compound	symmetry	case	theory	maximum first-shell Pt–neighbour separation r_max [Å]	volume change [%]
Fe₂Pd₄CuPt	Cmmm	under an applied pressure of 12 GPa	DFT-r2SCAN	2.706	-5.358